Relaxed structures from a DFT study of Ta on Ga's site in GaP (F-43m)

They can include metastable forms and reference structures, such as a clean host or a free molecule. Learned potentials proposed many of the starting structures, and made any amorphous part.

A periodic cell (Ga127P128Ta, net moment 2 μB), relaxed in DD-r2SCAN (10.7% exact exchange):
256
Lattice="-10.8878 10.8878 10.8878 10.8878 -10.8878 10.8878 10.8878 10.8878 -10.8878" pbc="T T T"
Ga 10.886 8.143 -8.143
Ga 8.143 10.886 -8.143
P 6.805 6.805 -6.805
P 12.252 6.79 -6.79
P 9.525 9.525 -6.801
P 6.79 12.252 -6.79
Ga 5.444 5.445 -5.444
Ga 10.886 5.435 -5.435
Ga 8.165 8.165 -5.442
Ga 5.434 10.887 -5.435
P 6.807 4.084 -4.084
P 12.249 4.078 -4.078
P 4.084 6.807 -4.084
P 9.526 6.804 -4.081
P 6.803 9.527 -4.081
P 4.077 12.249 -4.078
Ga 5.448 2.723 -2.723
Ga 10.887 2.719 -2.719
Ga 16.329 2.723 -2.722
Ga 2.723 5.448 -2.723
Ga 8.166 5.444 -2.721
Ga 13.608 5.444 -2.721
Ga 5.444 8.167 -2.721
Ga 10.887 8.166 -2.722
Ga 2.718 10.888 -2.719
Ga 8.165 10.888 -2.722
Ga 5.443 13.609 -2.721
Ga 2.722 16.33 -2.722
P 1.4 1.401 -1.401
P 6.805 1.361 -1.361
P 12.249 1.36 -1.359
P 17.689 1.362 -1.362
P 4.097 4.098 -1.364
P 9.526 4.082 -1.36
P 14.969 4.084 -1.361
P 1.36 6.805 -1.361
P 6.809 6.81 -1.361
P 12.248 6.805 -1.361
P 4.082 9.527 -1.36
P 9.528 9.528 -1.361
P 1.359 12.249 -1.359
P 6.805 12.248 -1.361
P 4.083 14.969 -1.361
P 1.362 17.689 -1.362
Ta -0.001 0 0
Ga 5.444 0 0
Ga 10.887 0 0
Ga 16.331 0 0
Ga 2.744 2.745 0.002
Ga 8.165 2.722 0
Ga 13.609 2.722 0
Ga -0.001 5.445 0
Ga 10.887 5.444 0
Ga 5.452 5.453 0.001
Ga 2.722 8.166 0
Ga 8.168 8.169 0.001
Ga -0.001 10.888 0
Ga 5.443 10.888 0
Ga 2.722 13.61 0
Ga -0.001 16.331 0
P 1.4 -1.401 1.401
P 6.805 -1.361 1.361
P 12.249 -1.36 1.36
P 17.689 -1.362 1.363
P -1.401 1.401 1.401
P 4.086 1.362 1.363
P 9.526 1.36 1.36
P 14.97 1.361 1.361
P 1.362 4.087 1.363
P 6.806 4.084 1.361
P 12.248 4.082 1.361
P -1.362 6.805 1.361
P 4.083 6.806 1.361
P 9.527 6.805 1.361
P 1.359 9.526 1.36
P 6.805 9.528 1.361
P -1.36 12.249 1.36
P 4.082 12.249 1.361
P 1.36 14.97 1.361
P -1.363 17.689 1.363
Ga 5.448 -2.723 2.724
Ga 10.887 -2.719 2.719
Ga 16.329 -2.723 2.723
Ga 2.744 0.002 2.745
Ga 8.165 0 2.722
Ga 13.609 0 2.722
Ga 0.001 2.745 2.745
Ga 5.445 2.723 2.723
Ga 10.888 2.719 2.719
Ga 16.327 2.723 2.724
Ga -2.724 5.448 2.724
Ga 2.722 5.446 2.723
Ga 8.166 5.444 2.721
Ga 13.608 5.444 2.721
Ga -0.001 8.166 2.722
Ga 5.443 8.167 2.721
Ga 10.887 8.166 2.722
Ga -2.719 10.887 2.719
Ga 2.718 10.888 2.719
Ga 8.165 10.888 2.722
Ga -0.001 13.61 2.722
Ga 5.443 13.609 2.721
Ga -2.723 16.33 2.723
Ga 2.723 16.328 2.724
P 6.807 -4.084 4.085
P 12.249 -4.078 4.078
P 4.097 -1.364 4.098
P 9.526 -1.36 4.083
P 14.969 -1.361 4.084
P 1.362 1.362 4.087
P 6.806 1.361 4.084
P 12.248 1.36 4.083
P -1.365 4.098 4.098
P 4.082 4.083 4.083
P 9.526 4.078 4.078
P 14.968 4.084 4.085
P -4.085 6.807 4.085
P 1.36 6.806 4.084
P 6.803 6.804 4.081
P 12.248 6.804 4.082
P -1.361 9.527 4.083
P 4.077 9.527 4.078
P 9.526 9.527 4.083
P -4.078 12.249 4.078
P 1.36 12.249 4.083
P 6.803 12.249 4.082
P -1.362 14.969 4.084
P 4.084 14.969 4.085
Ga 5.444 -5.445 5.445
Ga 10.886 -5.435 5.435
Ga 2.723 -2.723 5.448
Ga 8.166 -2.721 5.444
Ga 13.608 -2.721 5.444
Ga -0.001 0 5.445
Ga 10.887 0 5.444
Ga -2.724 2.723 5.448
Ga 2.722 2.723 5.446
Ga 8.166 2.721 5.444
Ga 13.608 2.721 5.444
Ga -5.445 5.445 5.445
Ga 5.443 5.443 5.443
Ga 10.889 5.435 5.435
Ga -2.722 8.167 5.444
Ga 2.72 8.167 5.444
Ga 8.164 8.164 5.44
Ga -5.436 10.887 5.435
Ga -0.001 10.888 5.444
Ga 5.434 10.889 5.435
Ga -2.721 13.609 5.444
Ga 2.72 13.609 5.444
Ga 5.452 0.001 5.453
Ga 0.001 5.453 5.453
P 6.805 -6.805 6.805
P 12.252 -6.79 6.791
P 4.084 -4.084 6.807
P 9.526 -4.082 6.804
P 1.36 -1.361 6.805
P 6.809 -1.361 6.81
P 12.248 -1.361 6.806
P -1.362 1.361 6.805
P 4.083 1.361 6.806
P 9.527 1.361 6.806
P -4.085 4.084 6.807
P 1.36 4.084 6.806
P 6.803 4.081 6.804
P 12.248 4.082 6.804
P -6.806 6.805 6.805
P -1.362 6.81 6.81
P 4.08 6.804 6.804
P 9.523 6.79 6.79
P -4.082 9.527 6.804
P 1.36 9.527 6.806
P 6.79 9.524 6.79
P -1.361 12.248 6.806
P 4.081 12.249 6.804
P -6.791 12.252 6.79
Ga 10.886 -8.143 8.144
Ga 10.889 8.143 8.143
Ga -8.144 10.886 8.143
Ga 8.143 10.889 8.143
Ga 8.165 -5.442 8.165
Ga 5.444 -2.721 8.167
Ga 10.887 -2.722 8.166
Ga 2.722 0 8.166
Ga 8.168 0 8.169
Ga -0.001 2.722 8.166
Ga 5.443 2.721 8.167
Ga 10.887 2.722 8.166
Ga -2.722 5.444 8.167
Ga 2.72 5.444 8.167
Ga 8.164 5.44 8.165
Ga -5.442 8.165 8.165
Ga 0 8.169 8.169
Ga 5.439 8.164 8.165
Ga -2.723 10.888 8.166
Ga 2.722 10.888 8.166
P 9.525 -6.801 9.526
P 6.803 -4.082 9.527
P 4.082 -1.36 9.527
P 9.528 -1.362 9.528
P 1.359 1.36 9.526
P 6.805 1.361 9.528
P -1.361 4.082 9.527
P 4.077 4.078 9.527
P 9.526 4.083 9.527
P -4.082 6.804 9.527
P 1.36 6.805 9.528
P 6.79 6.79 9.524
P -6.802 9.525 9.526
P -1.362 9.528 9.528
P 4.082 9.527 9.527
P 9.486 9.487 9.487
Ga 8.143 -8.143 10.886
Ga 5.434 -5.435 10.887
Ga 2.718 -2.719 10.888
Ga 8.165 -2.722 10.888
Ga -0.001 0 10.888
Ga 5.443 0 10.888
Ga -2.719 2.719 10.888
Ga 2.718 2.719 10.888
Ga 8.165 2.722 10.888
Ga -5.436 5.435 10.887
Ga -0.001 5.444 10.888
Ga 5.434 5.435 10.889
Ga -8.144 8.143 10.886
Ga 8.143 8.143 10.89
Ga -2.723 8.166 10.888
Ga 2.722 8.166 10.888
P 4.077 -4.078 12.249
P 1.359 -1.36 12.25
P 6.805 -1.361 12.248
P -1.36 1.36 12.25
P 4.082 1.36 12.249
P -4.078 4.078 12.249
P 1.36 4.082 12.249
P 6.803 4.082 12.249
P -1.361 6.805 12.248
P 4.081 6.804 12.249
P 6.79 -6.79 12.252
P -6.791 6.79 12.252
Ga 5.443 -2.721 13.609
Ga 2.722 0 13.61
Ga -0.001 2.722 13.61
Ga 5.444 2.721 13.609
Ga -2.722 5.444 13.609
Ga 2.72 5.444 13.609
P 4.083 -1.361 14.97
P 1.36 1.361 14.971
P -1.362 4.084 14.97
P 4.084 4.084 14.969
Ga 2.722 -2.723 16.33
Ga -0.001 0 16.331
Ga -2.723 2.723 16.33
Ga 2.723 2.723 16.328
P 1.362 -1.362 17.689
P -1.363 1.362 17.689

A periodic cell (Ga127P128Ta, charge -1, net moment 1 μB), relaxed in DD-r2SCAN (10.7% exact exchange):
256
Lattice="-10.8878 10.8878 10.8878 10.8878 -10.8878 10.8878 10.8878 10.8878 -10.8878" pbc="T T T"
Ga 10.887 8.166 -8.166
Ga 8.165 10.889 -8.166
P 6.807 6.804 -6.805
P 12.248 6.805 -6.805
P 9.526 9.526 -6.805
P 6.808 12.251 -6.804
Ga 5.452 5.439 -5.44
Ga 10.887 5.445 -5.445
Ga 8.165 8.165 -5.443
P 6.811 4.079 -4.079
P 12.247 4.086 -4.086
P 4.106 6.802 -4.069
P 9.527 6.805 -4.082
P 14.968 6.804 -4.082
P 6.807 9.528 -4.082
P 9.527 12.246 -4.086
Ga 5.446 2.719 -2.719
Ga 10.889 2.726 -2.724
Ga 16.334 2.725 -2.725
Ga 2.726 5.444 -2.726
Ga 8.169 5.442 -2.718
Ga 13.609 5.445 -2.722
Ga 5.455 8.164 -2.714
Ga 10.887 8.166 -2.72
Ga 8.166 10.887 -2.722
Ga 5.44 13.607 -2.725
P 1.359 1.358 -1.358
P 6.805 1.359 -1.358
P 12.25 1.371 -1.368
P 17.699 1.365 -1.365
P 4.083 4.082 -1.36
P 9.526 4.081 -1.358
P 14.972 4.085 -1.362
P 6.813 6.805 -1.353
P 12.247 6.804 -1.358
P 4.084 9.526 -1.362
P 9.528 9.528 -1.358
P 6.802 12.247 -1.362
P 4.076 14.967 -1.365
P 1.36 17.693 -1.362
Ga -0.001 -0.002 0.002
Ga 5.445 -0.004 0.005
Ga 10.887 0.011 -0.008
Ga 16.34 0.005 -0.003
Ga 2.72 2.723 0
Ga 8.167 2.716 0.008
Ga 13.615 2.721 0
Ga 5.444 5.444 0.001
Ga 10.889 5.44 0.003
Ga 2.721 8.165 -0.005
Ga 8.17 8.165 0.006
Ga 13.604 8.166 0.006
Ga 5.441 10.886 -0.001
Ga 2.717 13.605 -0.003
Ga 8.16 13.61 0
Ga -0.001 16.333 0.002
Ga 5.434 16.327 -0.003
P 12.268 -1.334 1.333
P 1.36 -1.362 1.362
P 6.799 -1.359 1.362
P 17.694 -1.361 1.361
P -1.361 1.363 1.361
P 4.079 1.364 1.36
P 9.521 1.358 1.365
P 14.997 1.38 1.358
P 1.359 4.086 1.36
P 6.801 4.083 1.362
P 12.249 4.079 1.363
P -1.358 6.809 1.358
P 4.081 6.806 1.36
P 9.528 6.803 1.364
P 1.357 9.523 1.358
P 6.805 9.527 1.362
P -1.36 12.245 1.36
P 4.072 12.239 1.36
P 1.36 14.969 1.361
P 6.778 14.952 1.358
P -1.362 17.693 1.362
P 4.08 17.692 1.361
Ga 5.446 -2.722 2.722
Ta 10.887 -2.722 2.722
Ga 16.328 -2.722 2.722
Ga 2.722 0.002 2.723
Ga 8.146 0.012 2.744
Ga 13.629 0.012 2.7
Ga -0.001 2.725 2.722
Ga 5.429 2.733 2.725
Ga 10.887 2.712 2.722
Ga 16.346 2.733 2.72
Ga 8.164 5.44 2.723
Ga 13.61 5.44 2.721
Ga -2.716 5.451 2.722
Ga 2.715 5.451 2.723
Ga -0.001 8.166 2.722
Ga 5.443 8.166 2.722
Ga 10.887 8.166 2.722
Ga -2.716 10.881 2.723
Ga 2.715 10.881 2.721
Ga 8.164 10.891 2.721
Ga -0.001 13.607 2.722
Ga 5.429 13.598 2.72
Ga -2.723 16.33 2.723
Ga 2.722 16.33 2.722
P 12.268 -4.11 4.112
P 4.08 -1.361 4.083
P 14.975 -1.359 4.083
P 9.507 -1.334 4.112
P 1.36 1.363 4.083
P 6.778 1.38 4.086
P 12.254 1.358 4.079
P -1.36 4.086 4.085
P 4.072 4.093 4.084
P 9.525 4.079 4.082
P 14.974 4.083 4.083
P -4.082 6.806 4.084
P 1.357 6.809 4.086
P 6.805 6.805 4.082
P 12.246 6.803 4.08
P -1.359 9.523 4.086
P 4.081 9.525 4.084
P 9.528 9.529 4.08
P -4.073 12.239 4.084
P 1.359 12.245 4.085
P 6.801 12.249 4.083
P -1.361 14.969 4.083
P 4.079 14.968 4.084
Ga 5.445 -5.44 5.439
Ga 2.722 -2.721 5.445
Ga -0.001 -0.002 5.442
Ga 5.434 0.005 5.448
Ga 16.329 -0.004 5.439
Ga -2.722 2.723 5.444
Ga 2.717 2.727 5.447
Ga 8.16 2.721 5.444
Ga 13.607 2.716 5.437
Ga -5.445 5.444 5.443
Ga -0.002 5.447 5.45
Ga 5.441 5.446 5.445
Ga 10.886 5.44 5.442
Ga -2.722 8.165 5.449
Ga 2.721 8.167 5.449
Ga 8.17 8.166 5.439
Ga 13.604 8.165 5.439
Ga -5.443 10.886 5.445
Ga 0.001 10.885 5.45
Ga 5.444 10.888 5.443
Ga -2.718 13.605 5.447
Ga 2.72 13.609 5.444
Ga 8.147 -2.705 5.452
Ga 13.628 -2.739 5.452
Ga 10.887 0.011 5.452
P 6.805 -6.803 6.802
P 9.522 -4.08 6.799
P 1.36 -1.361 6.806
P 6.781 -1.358 6.819
P 12.252 -1.364 6.799
P 4.076 1.365 6.809
P 9.525 1.371 6.812
P 14.97 1.359 6.802
P -4.084 4.082 6.805
P 1.36 4.086 6.809
P 6.802 4.085 6.807
P 12.248 4.081 6.802
P -1.362 6.806 6.811
P 4.084 6.806 6.807
P 9.527 6.804 6.802
P 14.962 6.805 6.797
P -4.085 9.526 6.807
P 1.361 9.526 6.811
P 6.813 9.527 6.797
P -6.804 12.247 6.807
P -1.361 12.246 6.809
P 4.083 12.249 6.805
Ga 10.889 -8.17 8.169
Ga 8.168 -5.437 8.159
Ga 5.431 -2.72 8.174
Ga 10.887 -2.722 8.153
Ga 2.718 0.002 8.17
Ga 8.161 0 8.162
Ga 13.606 -0.007 8.159
Ga -0.003 2.718 8.164
Ga 5.44 2.725 8.169
Ga 10.885 2.726 8.169
Ga -2.727 5.444 8.17
Ga 8.166 5.445 8.166
Ga 13.605 5.442 8.162
Ga 2.719 5.451 8.173
Ga -5.457 8.164 8.158
Ga -0.001 8.166 8.179
Ga 5.455 8.168 8.158
Ga 10.887 8.166 8.164
Ga -8.167 10.887 8.166
Ga -2.72 10.881 8.173
Ga 2.726 10.888 8.17
Ga 8.169 10.89 8.162
P 9.527 -6.802 9.523
P 6.802 -4.082 9.525
P 12.249 -4.082 9.521
P 4.074 -1.361 9.535
P 9.526 -1.362 9.521
P 1.36 1.363 9.53
P 6.803 1.362 9.528
P 12.248 1.358 9.523
P -1.363 4.073 9.52
P 4.082 4.085 9.53
P 9.527 4.086 9.53
P -4.107 6.802 9.513
P 1.364 6.808 9.533
P 6.807 6.804 9.526
P -6.808 9.528 9.526
P -1.366 9.524 9.533
P 4.106 9.53 9.513
P 9.527 9.527 9.526
Ga 8.17 -8.161 10.885
Ga 5.445 -5.442 10.887
Ga 10.889 -5.441 10.883
Ga 8.166 -2.721 10.883
Ga -0.002 0.004 10.891
Ga 5.443 0 10.889
Ga 10.886 -0.003 10.883
Ga 2.72 2.728 10.896
Ga 8.166 2.721 10.888
Ga 0 5.433 10.88
Ga 5.441 5.448 10.893
Ga -2.741 8.149 10.88
Ga -8.166 8.165 10.887
Ga 2.74 8.182 10.88
Ga 8.165 8.167 10.887
P 6.815 -6.795 12.248
P 4.082 -4.083 12.25
P 6.806 -1.362 12.248
P 4.086 1.361 12.25
P 6.808 4.08 12.248
P -1.381 6.778 12.221
P 4.087 6.803 12.249
P 1.358 -1.359 12.252
P -1.363 1.365 12.251
P 1.366 4.085 12.253
Ga 5.444 -2.722 13.61
Ga 2.722 0.004 13.611
Ga -0.001 2.732 13.61
Ga 5.458 2.71 13.612
Ga -2.742 5.432 13.588
Ga 2.741 5.432 13.632
P 4.082 -1.361 14.97
P 1.361 1.365 14.97
P -1.367 4.086 14.967
P 4.109 4.064 14.974
P -4.088 6.803 14.971
Ga 0.001 0.004 16.329
Ga -2.721 2.728 16.324
Ga 2.727 2.723 16.332
Ga -0.001 5.433 16.34
P 1.359 -1.36 17.69
P -1.361 1.363 17.69
P 1.362 4.073 17.7

A periodic cell (Ga127P128Ta, charge +1, net moment 1 μB), relaxed in r2SCAN:
256
Lattice="-10.9039 10.9039 10.9039 10.9039 -10.9039 10.9039 10.9039 10.9039 -10.9039" pbc="T T T"
Ga 10.876 8.156 -8.146
Ga 8.132 10.883 -8.134
P 6.811 6.814 -6.812
P 12.271 6.816 -6.808
P 9.533 9.54 -6.798
P 6.793 12.269 -6.794
Ga 5.449 5.449 -5.449
Ga 10.898 5.451 -5.447
Ga 8.168 8.17 -5.438
Ga 5.435 10.898 -5.436
Ga 8.174 13.625 -5.442
P 6.816 4.089 -4.09
P 12.265 4.091 -4.089
P 17.715 4.09 -4.091
P 4.086 6.812 -4.087
P 9.539 6.814 -4.084
P 6.809 9.539 -4.083
P 4.08 12.268 -4.081
P 9.538 12.266 -4.082
Ga 10.902 2.726 -2.727
Ga 16.341 2.734 -2.735
Ga 8.177 5.449 -2.722
Ga 2.723 5.452 -2.724
Ga 13.625 5.455 -2.726
Ga 5.447 8.175 -2.721
Ga 10.901 8.178 -2.721
Ga 2.72 10.903 -2.721
Ga 8.173 10.902 -2.721
Ga 5.45 13.629 -2.724
Ga 2.73 16.351 -2.731
P 6.821 1.362 -1.364
P 12.264 1.363 -1.364
P 4.096 4.088 -1.368
P 9.541 4.088 -1.362
P 14.986 4.09 -1.363
P 1.362 6.814 -1.363
P 6.814 6.814 -1.362
P 12.265 6.816 -1.362
P 4.086 9.54 -1.361
P 9.539 9.541 -1.361
P 1.36 12.268 -1.361
P 6.812 12.267 -1.361
P 4.088 14.994 -1.362
P 1.362 17.715 -1.362
Ta -0.001 0 0
Ga 5.466 0 0
Ga 10.903 0 0
Ga 16.34 0 0
Ga 2.757 2.748 0.027
Ga 8.182 2.726 0.002
Ga 13.624 2.726 -0.001
Ga 19.048 2.748 -0.026
Ga -0.001 5.46 0
Ga 5.457 5.454 0.005
Ga 10.903 5.452 0
Ga 16.349 5.454 -0.005
Ga 2.725 8.178 0.001
Ga 8.176 8.178 0.001
Ga -0.001 10.904 0
Ga 5.449 10.904 0
Ga 2.725 13.629 -0.001
Ga -0.001 16.348 0
P 1.403 -1.369 1.402
P 6.821 -1.362 1.365
P 12.264 -1.363 1.365
P 17.7 -1.364 1.37
P 4.106 1.364 1.37
P 9.542 1.363 1.365
P 14.985 1.362 1.365
P 20.403 1.369 1.402
P 1.362 4.093 1.363
P 6.819 4.09 1.364
P 12.264 4.088 1.363
P 17.709 4.088 1.368
P -1.365 6.814 1.363
P 4.088 6.814 1.362
P 9.54 6.816 1.362
P 14.992 6.814 1.363
P 1.36 9.54 1.361
P 6.812 9.541 1.362
P -1.362 12.268 1.361
P 4.086 12.267 1.362
P 9.539 12.267 1.361
P 1.362 14.994 1.363
P -1.364 17.715 1.363
Ga 5.461 -2.722 2.729
Ga 10.902 -2.726 2.727
Ga 16.341 -2.734 2.735
Ga 8.182 0.002 2.73
Ga 13.623 -0.002 2.729
Ga 5.464 2.734 2.735
Ga 10.904 2.726 2.727
Ga 16.344 2.722 2.729
Ga 13.628 5.449 2.723
Ga -2.726 5.452 2.724
Ga 2.73 5.457 2.732
Ga 8.18 5.455 2.726
Ga 0 8.178 2.726
Ga 5.45 8.179 2.725
Ga 10.904 8.178 2.722
Ga -2.723 10.903 2.722
Ga 2.72 10.905 2.722
Ga 8.173 10.906 2.721
Ga -0.002 13.629 2.726
Ga 5.447 13.633 2.722
Ga -2.733 16.351 2.732
Ga 2.723 16.356 2.724
Ga 2.769 0.021 2.77
Ga 0.026 2.748 2.757
P 6.816 -4.089 4.09
P 12.265 -4.091 4.09
P 4.109 -1.366 4.11
P 9.541 -1.363 4.091
P 14.985 -1.365 4.094
P 1.368 1.363 4.106
P 6.82 1.365 4.094
P 12.264 1.363 4.091
P -1.369 4.087 4.096
P 4.091 4.09 4.092
P 9.54 4.091 4.09
P 14.989 4.089 4.09
P -4.088 6.812 4.087
P 1.361 6.814 4.089
P 6.813 6.815 4.087
P 12.266 6.814 4.084
P -1.363 9.54 4.087
P 4.08 9.539 4.082
P 9.538 9.542 4.083
P -4.083 12.268 4.082
P 1.36 12.267 4.087
P 6.809 12.268 4.083
P -1.363 14.994 4.089
P 4.086 14.996 4.087
Ga 5.449 -5.449 5.45
Ga -5.451 5.449 5.45
Ga 10.908 5.451 5.447
Ga -2.722 8.175 5.448
Ga 8.174 8.182 5.442
Ga -5.438 10.898 5.437
Ga -0.001 10.904 5.45
Ga 5.435 10.91 5.437
Ga 2.72 13.633 5.448
Ga 2.728 -2.721 5.462
Ga 8.179 -2.725 5.453
Ga 13.624 -2.729 5.457
Ga -0.001 0 5.467
Ga 5.466 0.006 5.467
Ga 10.903 0 5.455
Ga 2.734 2.734 5.465
Ga 8.182 2.729 5.457
Ga 13.627 2.725 5.453
Ga 0.004 5.453 5.457
Ga 5.453 5.455 5.454
Ga 2.723 8.179 5.452
Ga -2.725 13.629 5.452
P 4.089 -4.089 6.817
P 9.541 -4.09 6.815
P 1.363 -1.362 6.821
P 6.821 -1.364 6.823
P 12.264 -1.364 6.818
P 4.093 1.365 6.821
P 9.541 1.364 6.818
P -4.091 4.089 6.817
P 1.362 4.09 6.82
P 6.815 4.092 6.817
P 12.265 4.09 6.815
P -6.813 6.814 6.813
P -1.363 6.813 6.815
P 4.085 6.815 6.814
P 9.534 6.816 6.809
P -4.083 9.539 6.81
P 1.36 9.541 6.813
P 6.793 9.538 6.795
P -6.795 12.27 6.795
P -1.362 12.267 6.813
P 4.081 12.268 6.81
P 9.533 12.267 6.798
Ga 10.93 8.156 8.147
Ga -8.134 10.883 8.134
Ga 8.132 10.925 8.134
Ga 8.171 -5.447 8.173
Ga 5.451 -2.725 8.18
Ga 10.902 -2.725 8.179
Ga 2.728 0.002 8.183
Ga 8.181 0.001 8.183
Ga 0 2.726 8.183
Ga 5.455 2.729 8.183
Ga 10.904 2.725 8.179
Ga -2.723 5.449 8.178
Ga 2.725 5.455 8.182
Ga 8.178 5.452 8.18
Ga -5.439 8.17 8.169
Ga 0 8.177 8.177
Ga 5.44 8.182 8.175
Ga -2.722 10.902 8.175
Ga 2.719 10.906 8.175
Ga -5.442 13.626 8.175
P 9.54 -6.811 9.542
P 6.814 -4.09 9.542
P 4.09 -1.363 9.543
P 9.542 -1.364 9.543
P 1.363 1.363 9.543
P 6.816 1.364 9.543
P -1.363 4.088 9.542
P 4.088 4.09 9.542
P 9.539 4.09 9.541
P -4.084 6.814 9.54
P 1.36 6.815 9.542
P 6.805 6.815 9.536
P -6.798 9.54 9.535
P -1.362 9.541 9.54
P 4.081 9.542 9.54
P 9.499 9.535 9.502
P -9.501 12.273 9.502
P 6.796 12.268 9.535
Ga 2.725 -2.726 10.903
Ga 8.177 -2.725 10.903
Ga -0.001 0 10.904
Ga 5.453 0 10.904
Ga -2.728 2.726 10.903
Ga 2.725 2.726 10.905
Ga 8.177 2.725 10.905
Ga -5.447 5.45 10.899
Ga -0.001 5.452 10.904
Ga 5.445 5.45 10.909
Ga -8.146 8.155 10.878
Ga -2.722 8.178 10.903
Ga 2.72 8.178 10.906
Ga 8.144 8.156 10.931
P 1.363 -1.363 12.265
P 6.816 -1.364 12.266
P 4.09 1.363 12.266
P -4.09 4.09 12.267
P 1.361 4.088 12.266
P 6.814 4.09 12.266
P -6.808 6.816 12.272
P -1.363 6.815 12.267
P 4.082 6.814 12.268
Ga 5.455 -2.729 13.625
Ga 2.728 -0.002 13.625
Ga -0.002 2.726 13.626
Ga 5.451 2.725 13.629
Ga 2.721 5.449 13.63
Ga -2.727 5.455 13.627
P 4.093 -1.365 14.987
P 1.363 1.362 14.987
P -1.365 4.09 14.988
P 4.089 4.089 14.991
Ga 2.734 -2.734 16.343
Ga -0.001 0 16.341
Ga -2.736 2.734 16.343
Ga 2.728 2.721 16.346
Ga -0.006 5.453 16.351
P 1.368 -1.363 17.702
P 1.367 4.087 17.712
Ga -0.028 2.748 19.051
